At the r2SCAN+rVV10 with HSE06 band edges level, CuInSe2(103) covered by MgAs4(101) shows a valence band step from CuInSe2 to MgAs4 of 0.174 eV and a conduction band step from CuInSe2 to MgAs4 of 0.835 eV.
At the r2SCAN+rVV10 level, the SrSe(100)/AgAlSe2(101) interface shows an interfacial work of separation of 0.450 J/m2, a shortest distance across the interface of 2.43 Å and an interface dipole of -0.946 eV.
According to r2SCAN, GeN3Ti4 [P6_3/mmc] has a shear elastic modulus of 141 GPa and a Young modulus of 350 GPa.
According to r2SCAN+rVV10 with HSE06 band edges, Fd-3m Gd2Ti2O7(110) on Fm-3m ZrO2(110) (remark: 4f levels left out) has a valence band step from ZrO2 to Gd2Ti2O7 of -0.562 eV and a conduction band step from ZrO2 to Gd2Ti2O7 of -1.07 eV.
According to r2SCAN+rVV10 with HSE06 band edges, F-43m ZnTe(110) on P-4m2 CdZnTe2(112) [zincblende (110)] has a valence band step from CdZnTe2 to ZnTe of 0.00481 eV and a conduction band step from CdZnTe2 to ZnTe of 0.509 eV.
At the r2SCAN+rVV10 level, the Rh(111)/SrMg2N2(10-11) interface, coincidence cell 3 shows a shortest distance across the interface of 2.29 Å and an interface dipole of 2.60 eV.
At the r2SCAN+rVV10 level, the VNi3(101)/RhTe(10-11) interface shows an interfacial work of separation of 3.72 J/m2, a shortest distance across the interface of 2.34 Å and a work function of VNi3 minus that of RhTe of 0.273 eV.
At the DD-r2SCANH with spin-orbit coupling level, Ca3AsI3 [I4132] shows a lowest direct band-to-band transition energy minus band gap in DD-r2SCANH of 0.00 eV.
At the r2SCAN level, the (221) surface of L12 Cu3Au [Pm-3m] shows a specific surface energy of 1.5 J/m2.
At the a fit to the RPA's screening (on r2SCAN's bands) level, scandium(III) oxide (Sc2O3) [R-3c] shows an inverse screening length μ of 1.46 Å⁻¹.
According to r2SCAN+rVV10, the TiN(100)/rhombohedral GeTe(11-20) interface (remark: this method failed a lab check: work of separation) has an interfacial work of separation of 0.887 J/m2.
According to r2SCAN+rVV10, R-3m Bi(0001) on P63/mmc Os(0001) has an interfacial work of separation of 1.66 J/m2, a shortest distance across the interface of 2.85 Å and a work function of Bi minus that of Os of -1.08 eV.